When Rh4Mg4Ca3 [Immm, No. 71] is calculated with r2SCAN, the Fermi-level density of states is 0.42 per eV per atom.
When In5Co2Sr [Immm, No. 71] is calculated with r2SCAN, the Fermi-level density of states is 0.29 per eV per atom.
When Np2FeN3 [Immm, No. 71] is calculated with r2SCAN, the Fermi-level density of states is 0.60 per eV per atom.
When Au2Ag9La3 [Immm, No. 71] is calculated with r2SCAN, the Fermi-level density of states is 0.50 per eV per atom.
When Mg3Pt3Al [Cmmm] is calculated with r2SCAN, the Fermi-level density of states is 0.32 per eV per atom.
When Sr2SnSbS5 [Cmc21] is calculated with r2SCAN+rVV10, the Fermi-level density of states is 0.20 per eV per atom.
We ran r2SCAN on Al6Ni5 [Immm, No. 71] and found that its Fermi-level density of states is 0.41 per eV per atom.
When Fe4As3 [C2/m, No. 12] is calculated with r2SCAN, the Fermi-level density of states is 0.58 per eV per atom.
When Sc3AuAl3Sn2 [P-62m] is calculated with r2SCAN, the Fermi-level density of states is 0.67 per eV per atom.
We ran r2SCAN on Pd3GeSe [Pmc21, No. 26] and found that its Fermi-level density of states is 0.50 per eV per atom.
When Pt3Pb2Se2 [Cmcm] is calculated with r2SCAN, the Fermi-level density of states is 0.20 per eV per atom.
When IrRhFeV [I-4m2, No. 119] is calculated with r2SCAN, the Fermi-level density of states is 0.73 per eV per atom.